| Compound | Space group | Method | Remark | Energy of formation [eV/atom] |
|---|---|---|---|---|
| Sr3YO | Pm-3m | HSE | - | -0.7 |
| CuPt-ordered In2AsSb | R3m | GGA-PBEsol | - | -0.1 |
| ZnAu2AgBa | I-4m2 | GGA-PBEsol | - | -0.4 |
| Cd3MgS3Se | Pm | PET-MAD-S 1.6 (machine-learned potential) | - | -1.0 |
| Nb2CuS5O | P1 | HSE | - | -0.8 |
| InAu2Pd | Fm-3m | PET-OMAD-S (machine-learned potential) | - | -0.2 |
| GaInO3 | Cmc21 | HSE06+D3(BJ) | - | -1.8 |
| MoTa5Si2 | P-4m2 | PET-MAD-S 1.6 (machine-learned potential) | - | -0.3 |
| AlTlPAs | R3m | SG4 | - | -0.1 |
| Be3CdSe2Te2 | Fmm2 | SG4 | - | -0.4 |
| Zr2ScKO6 | Imm2 | revTPSS | doubtful: it includes the strain energy of another functional's geometry | -3.1 |
| Al2Sc6CO | Fm-3m | WC | - | -1.1 |
| CsRbInGaO4 | I-4 | GGA-PBEsol | - | -1.7 |
| Mo2CdMgN4 | P-3m1 | RPA@r2SCAN | - | -0.5 |
| NbFrN2 | Fd-3m | LDA+SOC | - | -1.0 |
| Li2RbSbBr6 | R-3 | vdW-DF-cx | - | -1.6 |
| RhLiRb2Br6 | P-3m1 | WC | - | -1.3 |
| Sc3Cu3SeS5 | P31m | SOGGA | doubtful: it relaxed to a cell whose proportions differ from the given one's by over 8% | -1.1 |
| KRb2CsH4 | Cmmm | rev-vdW-DF2 | - | -0.1 |
| GaAgLaCa | F-43m | HSE | - | -0.5 |
| In2Ga4SbP5 | Cm | r²SCAN | - | -0.4 |
| TlYGeCl6 | P312 | DFT-LDA | - | -1.7 |
| Sr3AsBi | Pmmn | rev-vdW-DF2 | - | -1.0 |
| ordered LaP0.5Sb0.5 | P4/mmm | r2SCAN+rVV10 | - | -1.6 |